Simulation summary

When YCu2Zn (Pnma, No. 62) is calculated with DFT (r2SCAN), the cell length a is 6.892 Å, the cell length b is 4.111 Å and the c-axis length is 9.358 Å. We ran hybrid DFT (HSE06) on a (10-10)-oriented ZrAgAl surface (P-62m, No. 189) (17.6 Å thick film) and found that its vacuum work function is 3.62 eV. We ran vdW-DF on ScMo2Al4 (I4/mmm, No. 139) and found that its DOS near E_F (about ±0.4 eV) is 0.497 states/eV per atom. When a substitutional Al impurity at the Ti site in TiS3 (P21/m, No. 11) (1/8 substitution) is calculated with HSE06+D3(BJ), the calculated electronic gap between occupied and empty levels is 0.000 eV. When a substitutional Ga impurity at the Si site in GeSiC (I-4m2, No. 119) (1/10 substitution) is calculated with hybrid DFT (HSE06), the energy of substitution is -0.43 eV. We ran optPBE-vdW on Sr3Zn3SiGe2 (R32) and found that its DOS near E_F (about ±0.4 eV) is 0.362 states/eV per atom and its E_mix (ref. SrZnSi and SrZnGe, both P-6m2) is -0.090 meV atom⁻¹. When the (010) surface of La6PAs5 (C2/m) (6.5 Å film) is calculated with hybrid DFT (HSE06), the vacuum work function is 3.51 eV. We ran hybrid DFT (HSE06) on AgTlS2 (C2/m, No. 12) (remark: doubtful: this method may have relaxed the cell to another structure than the given one) and found that its calculated electronic band gap is 0.68 eV. Experiment gives AgTlS2 (phase not stated) a band gap of 1.1 eV. When In5N3P2 (R3m, No. 160) is calculated with PET-OMat-S (machine-learned potential), the ΔE_f is 0.08 eV/atom. We ran N12 on a substitutional P impurity at the S site (site 3 of 4) in WSnS4 (P-3m1, No. 164) (1/24 substitution) (remark: doubtful: it includes the strain energy of another functional's geometry) and found that its energy of substitution is 1.37 eV. We ran HISS on MgCdZnSe3 (P63mc, No. 186) and found that its calculated E_g^dir is 2.498 eV and its hole effective mass (harmonic mean over directions) is 0.531 mₑ. When a substitutional Cl impurity at the Te site in ScSbTe (I4/mmm, No. 139) (1/10 substitution) is calculated with DFT (r2SCAN), the cell length a is 4.181 Å, the c-axis length is 17.58 Å, the average distance from the dopant site to its 5 nearest neighbors is 3.132 Å and the volumetric strain based on volume per atom is -0.684 %. When a (001)-oriented CaIrGaAl surface (C2/m, No. 12) (7.1 Å thick film) is calculated with hybrid DFT (HSE06), the DOS near E_F (about ±0.2 eV) is 0.352 states/eV per atom. When a nanosheet of ordered GeS0.5Se0.5 (P21/c, No. 14) (number of layers: 2) is calculated with r²SCAN+rVV10, the cleavage energy E_cl is 0.49 J m-2. When a (100)-oriented D1a MoNi4 surface (5.7 Å thick film) is calculated with SevenNet-l3i5 (machine-learned potential), the specific surface energy is 2.62 J m-2. We ran r²SCAN+D3(BJ) on a neutral N vacancy (site 6 of 6) in Sc3In2AlN6 (Pm, No. 6) (48-atom simulation cell, with respect to the elemental phases) and found that its E_form is 2.56 eV. When a nanosheet of PbGeI4 (C2/m, No. 12) (number of layers: 4) is calculated with HISS+SOC, the calculated E_g^dir is 2.507 eV. When a slab model of the (11-20) surface of HgGeS (thickness of about 9 Å, with substitution of the outermost Ge by Si) is calculated with DFT (LDA), the ionisation energy is 5.28 eV. We ran r²SCAN+SOC on PtCu2Al (F-43m, No. 216) (remark: doubtful: it includes the strain energy of another functional's geometry) and found that its ΔE_f is -0.47 eV/atom. When a (001)-oriented BaMgO2 surface (Pnma, No. 62) (12.0 Å thick film) is calculated with MS0, the EA is 1.43 eV. When a (11-20)-oriented Cs2Rb2HgBi2 surface (R-3m, No. 166) (15.9 Å thick film) is calculated with hybrid DFT (HSE06), the calculated electronic band gap is 0.70 eV. When a neutral Sn vacancy in Cd2SnO4 (Pbam) (28-atom cell) is calculated with hybrid DFT (HSE06), the calculated electronic gap between occupied and empty levels is 0.710 eV, the total spin moment per cell is 4 Bohr magnetons and the maximum atom-resolved spin moment is 0.892 Bohr magnetons. When a (101)-oriented Ba2TmCu3O6 surface (P4/mmm, No. 123) (3.6 Å thick film) is calculated with DFT (PBEsol), the DOS near E_F (about ±0.2 eV) is 1.039 states/eV per atom, the spin polarization around the Fermi energy is -78.45 % and the maximum atom-resolved spin moment is 1.738 Bohr magnetons. We ran rVV10 on the neutral S self-interstitial in Zr3NbS8 (R-3m, No. 166) (24 atoms per supercell) and found that its DOS near E_F (about ±0.4 eV) is 0.367 states/eV per atom.